When the gas-phase reaction PtCl → Pt + Cl is calculated with PBE0-D3(BJ) (remark: spin-orbit coupling is treated only roughly), the Pt-Cl bond length to the leaving ligand in the reactant is 2.141 Å, the total WMBO to the leaving ligand is 1.13, the compliance-based force constant of the bond that breaks is 281 N/m, the sum of Bader atomic charges over the leaving ligand in the reactant is -0.30 e and the electronic dissociation energy to unrelaxed fragments is 324 kJ/mol.